Simulation summary

α-cristobalite SiO2(101) with 4.9 single silanols per nm², C atom (in C7H19HfN2O; bonded to 3 H and O) of the adsorbed product of the step O-Hf(NEtMe)3* + MeOH → O-Hf(NEtMe)2(OMe)* + HNEtMe (earlier: Hf(NEtMe)4 binds at O-H and loses NEtMe as HNEtMe), coverage 0.61 per nm²
functional: HSE06 ΔSCF on r2SCAN+rVV10 geometries
remark: not checked against measurements; the product may have lower forms
C 1s XPS chemical shift from C bound to 3 H and one O in gaseous methanol: -0.86 eV